ZnNa2SiO4 (Pc), -2.4% equibiaxial strain in (001)
functional: GGA-PBE
E_strained − E_unstrained: 3.842 meV/atom
⟨σ_∥⟩ (tension positive): -1.797 GPa

CuAu-ordered GaAlAs2 (P-4m2), +2% uniaxial strain along [001]
functional: PBE+D3(BJ)
E_strained − E_unstrained: 2.180 meV/atom
σ_uniaxial (tensile > 0): 1.548 GPa

WS2 (P6_3/mmc), -1.5% equibiaxial strain in (0001)
functional: PBE+D3(BJ)
E_strained − E_unstrained: 7.877 meV/atom
⟨σ_∥⟩ (tension positive): -4.820 GPa

SnSiGe2 (P-4m2), +0.75% biaxial strain in the (100) plane
functional: GFN1-xTB (tight binding)
E_strained − E_unstrained: 1.083 meV/atom
⟨σ_∥⟩ (tension positive): 0.877 GPa

InTe (C2/m), biaxially strained by -4.5% in the (001) plane, cell otherwise fixed
functional: PBE+D3(BJ)
E_strained − E_unstrained: 46.35 meV/atom
⟨σ_∥⟩ (tension positive): -6.029 GPa

nevskite (BiSe) (P-3m1), +0.5% biaxial strain in the (0001) plane
functional: PBE+D3(BJ)
E_strained − E_unstrained: 0.297 meV/atom
⟨σ_∥⟩ (tension positive): 0.381 GPa

ZrMnO3 (R3c), biaxially strained by -3% in the (0001) plane, cell otherwise fixed
functional: MACE-MPA-0 (machine-learned potential)
E_strained − E_unstrained: 31.51 meV/atom
⟨σ_∥⟩ (tension positive): -13.63 GPa

Ta2ScYO8 (P2), -0.75% equibiaxial strain in (010)
functional: GGA-PBEsol
E_strained − E_unstrained: 1.476 meV/atom
⟨σ_∥⟩ (tension positive): -2.473 GPa

Ga8In2As5Sb5 (Cm), +2% equibiaxial strain in (001)
functional: PET-OMat-S (machine-learned potential)
E_strained − E_unstrained: 6.491 meV/atom
⟨σ_∥⟩ (tension positive): 1.814 GPa

SnRb8GeS8 (F-43m), +1% axial strain in the [001] direction
functional: MACE-MPA-0 (machine-learned potential)
E_strained − E_unstrained: 0.182 meV/atom
σ_uniaxial (tensile > 0): 0.163 GPa

GaIn4Sb5 (Imm2), -1.2% axial strain in the [001] direction
functional: PET-OMAD-S (machine-learned potential)
E_strained − E_unstrained: 0.592 meV/atom
σ_uniaxial (tensile > 0): -0.446 GPa

pyrochlore Ti2Yb2O7, +4.5% equibiaxial strain in (001)
functional: PET-OMat-S+D3(BJ) (machine-learned potential)
E_strained − E_unstrained: 53.16 meV/atom
⟨σ_∥⟩ (tension positive): 15.68 GPa

TiHfO4 (P2_1), biaxially strained by -2.25% in the (001) plane, cell otherwise fixed
functional: PET-OMat-S+D3(BJ) (machine-learned potential)
E_strained − E_unstrained: 18.14 meV/atom
⟨σ_∥⟩ (tension positive): -12.82 GPa

PtNi2 (I4/mmm), -0.8% uniaxial strain along [110]
functional: PET-OMat-S (machine-learned potential)
E_strained − E_unstrained: 0.416 meV/atom
σ_uniaxial (tensile > 0): -1.398 GPa

In2SrAs2 (P6_3/mmc), -3.6% axial strain in the [11-20] direction
functional: LDA
E_strained − E_unstrained: 9.826 meV/atom
σ_uniaxial (tensile > 0): -3.240 GPa

NbTaK2O6 (R3m), biaxially strained by -4.5% in the (11-20) plane, cell otherwise fixed
functional: GGA-PBE
E_strained − E_unstrained: 67.85 meV/atom
⟨σ_∥⟩ (tension positive): -21.29 GPa

Li2PdH4 (I4/mmm), -1.5% biaxial strain in the (001) plane
functional: GGA-PBEsol
E_strained − E_unstrained: 1.559 meV/atom
⟨σ_∥⟩ (tension positive): -1.518 GPa

L10 FeNi, +1.6% [001] uniaxial strain, lateral dimensions fixed
functional: EAM (force field)
E_strained − E_unstrained: 1.517 meV/atom
σ_uniaxial (tensile > 0): 2.682 GPa

SnGe4Si (P3m1), -1.5% biaxial strain in the (11-20) plane
functional: GFN1-xTB (tight binding)
E_strained − E_unstrained: 4.227 meV/atom
⟨σ_∥⟩ (tension positive): -1.828 GPa

B32 AlLi, -1.5% equibiaxial strain in (001)
functional: SevenNet-l3i5 (machine-learned potential)
E_strained − E_unstrained: 1.225 meV/atom
⟨σ_∥⟩ (tension positive): -0.813 GPa

Al3P2As (P3m1), [1-100], [11-20] shear strain component = +2.25%
functional: PET-MAD-S 1.6 (machine-learned potential)
E_strained − E_unstrained: 1.471 meV/atom
shearing stress (τ): 1.038 GPa

PdSr2O3 (Immm), biaxially strained by +1.5% in the (100) plane, cell otherwise fixed
functional: r²SCAN
E_strained − E_unstrained: 6.463 meV/atom
⟨σ_∥⟩ (tension positive): 4.687 GPa

WSnNa6O8 (P2), biaxially strained by +2.4% in the (001) plane, cell otherwise fixed
functional: PET-MAD-S 1.6 (machine-learned potential)
E_strained − E_unstrained: 8.039 meV/atom
⟨σ_∥⟩ (tension positive): 4.177 GPa

AlIn3Sb4 (Pm), +2% [100] uniaxial strain, lateral dimensions fixed
functional: SevenNet-l3i5 (machine-learned potential)
E_strained − E_unstrained: 2.365 meV/atom
σ_uniaxial (tensile > 0): 1.075 GPa

Si3GeC2 (Cc), biaxially strained by +2.4% in the (001) plane, cell otherwise fixed
functional: CHGNet 0.3.0 (machine-learned potential)
E_strained − E_unstrained: 18.42 meV/atom
⟨σ_∥⟩ (tension positive): 8.759 GPa

CoNi3Si8 (Pmmm), +1.5% biaxial strain in the (001) plane, other dimensions held
functional: GFN1-xTB (tight binding)
E_strained − E_unstrained: 4.555 meV/atom
⟨σ_∥⟩ (tension positive): 3.146 GPa

MgAl2O4 (Imma), +2.4% biaxial strain in the (010) plane
functional: PET-OMat-S (machine-learned potential)
E_strained − E_unstrained: 14.43 meV/atom
⟨σ_∥⟩ (tension positive): 9.536 GPa

Sn3CuAu2 (P-3m1), +2% axial strain in the [1-100] direction
functional: PET-OMat-S (machine-learned potential)
E_strained − E_unstrained: 1.634 meV/atom
σ_uniaxial (tensile > 0): 1.111 GPa

Hf2SSe3 (P3m1), -1% equibiaxial strain in (0001)
functional: PBE+D3(BJ)
E_strained − E_unstrained: 2.220 meV/atom
⟨σ_∥⟩ (tension positive): -1.528 GPa

HgZn3S4 (Pm), +1% biaxial strain in the (010) plane
functional: PET-OMAD-S (machine-learned potential)
E_strained − E_unstrained: 1.565 meV/atom
⟨σ_∥⟩ (tension positive): 1.203 GPa

1T-HfSe2 (P-3m1), +1.5% shear strain between [11-20] and [0001]
functional: r²SCAN+rVV10
E_strained − E_unstrained: 0.201 meV/atom
shearing stress (τ): 0.171 GPa

InSb (Pmmn), -2% uniaxial strain along [010]
functional: PET-OMAD-S (machine-learned potential)
E_strained − E_unstrained: 3.891 meV/atom
σ_uniaxial (tensile > 0): -2.194 GPa